Computed values

Within r2SCAN meta-GGA, In_Si in tantalum disilicide (TaSi2) (space group #180) is found to have a Bader charge of In of 0.01 e, a magnetic moment of In of 0 μB, a relaxation volume of 9.5 Å³, a shortest In-Si distance of 2.65 Å and a shortest In-Ta distance of 2.71 Å.

Migration of the In interstitial in molybdenum mononitride (MoN) (space group #62) (setting with b shortest and a longest) was studied in r2SCAN meta-GGA, where its Bader charge of In (at the transition state) equals 0.96 e, its magnetic moment of In (at the transition state) equals 0 μB, its relaxation volume (at the transition state) equals 28.4 Å³, its shortest In-N distance (at the transition state) equals 2.01 Å and its shortest In-Mo distance (at the transition state) equals 2.39 Å.